compound, space group, method, result
Y4AlGe4, C2/m, r2SCAN meta-GGA, 46 component of the elastic stiffness tensor in Voigt notation 6.6 GPa
Ni6Ge2P, P-62m, r2SCAN meta-GGA, 11 component of the elastic stiffness tensor in Voigt notation 300 GPa; 12 component of the elastic stiffness tensor in Voigt notation 146 GPa; 13 component of the elastic stiffness tensor in Voigt notation 172 GPa; 33 component of the elastic stiffness tensor in Voigt notation 206 GPa; 44 component of the elastic stiffness tensor in Voigt notation 89.5 GPa